{"compound": "MnPd₂Au", "space_group": "Fm3̄m", "method": "r2SCAN", "net magnetization [μB per atom]": 0.00}